Calculated properties

Zn$_{5}$S$_{2}$SeTe$_{2}$ [I$\bar{4}$m2] was studied in DFT (PBEsol), where its harmonic average of the effective mass of holes over crystal directions equals 0.251 m0, its Hill-averaged shear modulus G$_{H}$ equals 28.02 GPa, its Young's modulus (Voigt–Reuss–Hill average) equals 73.14 GPa, its stiffness matrix element C11 equals 109.5 GPa and its stiffness matrix element C12 equals 30.07 GPa.
Bi$_{3}$InSb$_{2}$Te$_{9}$ [Cm] was studied in r2SCAN+D3(BJ), where its harmonic average of the effective mass of holes over crystal directions equals 0.293 m0.
Within mTASK, InSbSe [Cm] is found to have a harmonic average of the effective mass of holes over crystal directions of 0.783 m0.
CsCrTe$_{2}$ [R$\bar{3}$m] was studied in r2SCAN meta-GGA, where its harmonic average of the effective mass of holes over crystal directions equals 0.426 m0 and its largest single-site spin moment (m$_{max}$) equals 3.418 Bohr magnetons.